When the bond scission of adsorbed BH2Cl that gives BHCl* and H* on molybdenum (321) is calculated with rev-vdW-DF2 (remark: further bonds break past the saddle), the d(B–H) at the transition state for the bond being cleaved is 1.64 Å, the imaginary frequency of the transition state (magnitude, rigid slab) is 579 cm-1, the net QTAIM charge on the adsorbate in the transition state is -1.08 e and the change in forward activation energy on including zero-point energy is -0.16 eV.